Calculated properties

## Lu2Cl3I3 in P-6
PET-MAD-S 1.6 (machine-learned potential) results
G_VRH: 8.75 GPa
modulus of elasticity (Hill average): 21.82 GPa
elastic tensor component C11: 11.32 GPa
elastic tensor component C12: 3.48 GPa
elastic tensor component C13: 17.79 GPa
elastic tensor component C33: 103.7 GPa

## YCuAu4 in R3m, No. 160
PET-MAD-S 1.6 (machine-learned potential) results
G_VRH: 29.37 GPa
modulus of elasticity (Hill average): 81.37 GPa
elastic tensor component C11: 154.2 GPa
elastic tensor component C12: 95.58 GPa
elastic tensor component C13: 98.72 GPa
elastic tensor component C33: 171.0 GPa